Simulation summary

When InAlGaB₂N₅ [Cm] is calculated with HSE06 hybrid DFT (remark: doubtful: it includes the strain energy of another functional's geometry), the GaAl₂B₂N₅–GaIn₂B₂N₅ mixing energy (Cm endmembers as reference) is 37.18 meV atom⁻¹.